Computed values

compound; case; method; remark; log10 of the relative uptake rate on Ru(0001) versus ZrO₂ at 150 °C; log10 of the relative uptake rate on Ru(0001) versus ZrO₂ at 250 °C; log10 of the relative uptake rate on Ru(0001) versus ZrO₂ at 350 °C
bare Ru(0001) versus hydroxylated monoclinic ZrO₂(1̄11), with 4.5 bridging OH per nm²; "initial uptake of bis(ethylcyclopentadienyl)ruthenium after the inhibitor 3-hexyne (100 Pa; a layer with a one-molecule gap in each cell wherever it stays), under 10 Pa of precursor"; transition-state theory on optB88-vdW//r2SCAN+rVV10 (no better than guessing on published processes); "r2SCAN+rVV10 missed its lab check on sticking probabilities; first steps on ideal surfaces, not a film's selectivity; this approach missed its lab check on selectivity; uptake on Ru(0001) is rough; uptake on ZrO2 is rough"; 7.2; 5.8; 5.0